Task: estimate the MACE-MPA-0 (machine-learned potential) result for Fe<sub>2</sub>AlSi [P4/mmm, #123].
Answer: energy of formation -0.45 eV/atom

Task: estimate the BEEF-vdW result for Fe2Rh5Ni [I4/mmm].
Answer: energy of formation -0.04 eV/atom

Task: estimate the MS1 result for FeCo<sub>4</sub>Ni<sub>4</sub> [I4/mmm, #139] (remark: doubtful: it includes the strain energy of another functional's geometry).
Answer: energy of formation -0.04 eV/atom

Task: estimate the vdW-DF3-opt2 result for YScZnIn [P-43m] (remark: doubtful: it includes the strain energy of another functional's geometry).
Answer: energy of formation -0.44 eV/atom